According to r2SCAN+U shifted to the HSE06 gap, BaCuCrF7 (barium copper chromium fluoride) (Cc) has a refractive index at 589 nm (at 17° from c) of 1.55, a refractive index at 589 nm (along b) of 1.55 and a refractive index at 589 nm (at 12° from a) of 1.57.
According to r2SCAN+U+rVV10 shifted to the HSE06 gap, Br2 Co1 H2 (C2/m) has a refractive index at 589 nm (at 7° from c) of 1.81, a refractive index at 589 nm (along b) of 1.89 and a refractive index at 589 nm (nearly perpendicular to the bc plane) of 1.91.
At the r2SCAN+rVV10 shifted to the HSE06 gap level, C7H6HgI2N2 (P2_1/c) shows a refractive index at 589 nm (at 10° from c) of 2.00, a refractive index at 589 nm (at 17° from a) of 2.05 and a refractive index at 589 nm (along b) of 2.15.
According to r2SCAN shifted to the HSE06 gap, RbCaZrF7 (rubidium calcium zirconium fluoride) (Cmcm) has a refractive index at 589 nm (along a) of 1.46, a refractive index at 589 nm (along b) of 1.47 and a refractive index at 589 nm (along c) of 1.45.
At the r2SCAN shifted to the HSE06 gap level, AgBi2SbO6 (R3) shows a refractive index at 589 nm (across c) of 2.37 and a refractive index at 589 nm (along c) of 2.32.
At the r2SCAN shifted to the HSE06 gap level, Fe1 O1 Se1 Sr1 (Pnma) shows a refractive index at 589 nm (along a) of 2.27, a refractive index at 589 nm (along b) of 2.45 and a refractive index at 589 nm (along c) of 2.22.
According to r2SCAN+rVV10 shifted to the HSE06 gap, Na3Er2BiTe6 (sodium erbium bismuth telluride) (C2/m) has a refractive index at 589 nm (perpendicular to the ab plane) of 3.03, a refractive index at 589 nm (along b) of 3.37 and a refractive index at 589 nm (along a) of 3.38.
According to r2SCAN+rVV10 shifted to the HSE06 gap, Ra2US4 (radium uranium sulfide) (Pbam) has a refractive index at 589 nm (along a) of 2.23, a refractive index at 589 nm (along b) of 2.22 and a refractive index at 589 nm (along c) of 2.34.
According to r2SCAN+rVV10 shifted to the HSE06 gap, Cl3 I1 Sn2 (C2/m) has a refractive index at 589 nm (at 10° from a) of 2.17, a refractive index at 589 nm (at 37° from c) of 2.36 and a refractive index at 589 nm (along b) of 2.38.
At the r2SCAN shifted to the HSE06 gap level, NaNpTaO6 (sodium neptunium tantalum oxide) (P-31c) shows a refractive index at 589 nm (across c) of 2.18 and a refractive index at 589 nm (along c) of 1.86.
At the r2SCAN shifted to the HSE06 gap level, RbBiZnF6 (P-31c) shows a refractive index at 589 nm (across c) of 1.55 and a refractive index at 589 nm (along c) of 1.51.
According to r2SCAN shifted to the HSE06 gap, RbK2PbF8 (rubidium potassium lead fluoride) (P2/m) has a refractive index at 589 nm (along c) of 1.40, a refractive index at 589 nm (along b) of 1.42 and a refractive index at 589 nm (along a) of 1.52.
At the r2SCAN+rVV10 shifted to the HSE06 gap level, KNaIrCl6 (potassium sodium iridium chloride) (P-31c) shows a refractive index at 589 nm (across c) of 1.81 and a refractive index at 589 nm (along c) of 1.80.
According to r2SCAN shifted to the HSE06 gap, Sr2PaO4 (strontium protactinium oxide) (Pbam) has a refractive index at 589 nm (along a) of 0.61, a refractive index at 589 nm (along b) of 1.92 and a refractive index at 589 nm (along c) of 2.10.
According to r2SCAN+rVV10 shifted to the HSE06 gap, Ba3CeTiS6 (R-3c) has a refractive index at 589 nm (across c) of 2.69 and a refractive index at 589 nm (along c) of 2.96.
According to r2SCAN+rVV10 shifted to the HSE06 gap, Tl3ThCl7 (thallium thorium chloride) (Cm) has a refractive index at 589 nm (along b) of 2.00, a refractive index at 589 nm (at 23° from a) of 2.02 and a refractive index at 589 nm (at 43° from c) of 2.03.
According to r2SCAN+rVV10 shifted to the HSE06 gap, Tl2ZnGeS4 (I-42m) has a refractive index at 589 nm (across c) of 2.92 and a refractive index at 589 nm (along c) of 3.20.
According to r2SCAN+U+rVV10 shifted to the HSE06 gap, Br2 Cl2 Cu1 Fe1 (P1) has a refractive index at 589 nm (at 21° from b) of 2.88, a refractive index at 589 nm (at 18° from a) of 2.90 and a refractive index at 589 nm (at 46° from c) of 3.61.
According to r2SCAN shifted to the HSE06 gap, LiSmW2O8 (P-1) has a refractive index at 589 nm (at 43° from a) of 2.06, a refractive index at 589 nm (at 27° from c) of 2.10 and a refractive index at 589 nm (at 47° from b) of 2.15.
According to r2SCAN+rVV10 shifted to the HSE06 gap, RbCu2RhCl8 (rubidium copper rhodium chloride) (P-3) has a refractive index at 589 nm (across c) of 2.01 and a refractive index at 589 nm (along c) of 2.27.
At the r2SCAN+rVV10 shifted to the HSE06 gap level, Tl2CdInCl5 (Immm) shows a refractive index at 589 nm (along a) of 2.05, a refractive index at 589 nm (along b) of 2.04 and a refractive index at 589 nm (along c) of 2.09.
According to r2SCAN+U shifted to the HSE06 gap, NiMn2V3(PO4)6 (R3) has a refractive index at 589 nm (across c) of 2.01 and a refractive index at 589 nm (along c) of 2.07.
At the r2SCAN+rVV10 shifted to the HSE06 gap level, RbLiZnBr4 (rubidium lithium zinc bromide) (P2_1/m) shows a refractive index at 589 nm (along b) of 1.78, a refractive index at 589 nm (at 15° from c) of 1.78 and a refractive index at 589 nm (at 31° from a) of 1.81.
According to r2SCAN+U+rVV10 shifted to the HSE06 gap, Tl2CrCl5 (thallium chromium chloride) (P4/mmm) has a refractive index at 589 nm (across c) of 2.04 and a refractive index at 589 nm (along c) of 2.08.
According to r2SCAN+U shifted to the HSE06 gap, NaFeInF6 (sodium iron indium fluoride) (P4_2nm) has a refractive index at 589 nm (across c) of 1.48 and a refractive index at 589 nm (along c) of 1.50.
According to r2SCAN shifted to the HSE06 gap, CaSn(PO4)2 (C2/c) has a refractive index at 589 nm (along b) of 1.66, a refractive index at 589 nm (at 15° from c) of 1.67 and a refractive index at 589 nm (at 43° from a) of 1.70.
At the r2SCAN shifted to the HSE06 gap level, Cs2LiGa3F12 (cesium lithium gallium fluoride) (R-3m) shows a refractive index at 589 nm (across c) of 1.46 and a refractive index at 589 nm (along c) of 1.48.
According to r2SCAN shifted to the HSE06 gap+SOC, F2 I1 Rb1 Tl2 (P2_1/m) has a refractive index at 589 nm (along b) of 2.11, a refractive index at 589 nm (at 33° from a) of 2.14 and a refractive index at 589 nm (at 46° from c) of 2.29.
At the r2SCAN shifted to the HSE06 gap level, CsTcO4 (cesium pertechnetate) (Pnma) shows a refractive index at 589 nm (along a) of 1.91, a refractive index at 589 nm (along b) of 1.92 and a refractive index at 589 nm (along c) of 1.92.
According to r2SCAN shifted to the HSE06 gap, Cs3Ag2F9 (P-3m1) has a refractive index at 589 nm (across c) of 2.24 and a refractive index at 589 nm (along c) of 2.14.
According to r2SCAN+rVV10 shifted to the HSE06 gap, Tl2BaThS4 (P2/m) has a refractive index at 589 nm (at 33° from a) of 2.67, a refractive index at 589 nm (along b) of 2.69 and a refractive index at 589 nm (at 14° from c) of 2.80.
At the r2SCAN shifted to the HSE06 gap+SOC level, RbBiTe2 (R-3m) shows a refractive index at 589 nm (across c) of 3.96 and a refractive index at 589 nm (along c) of 3.83.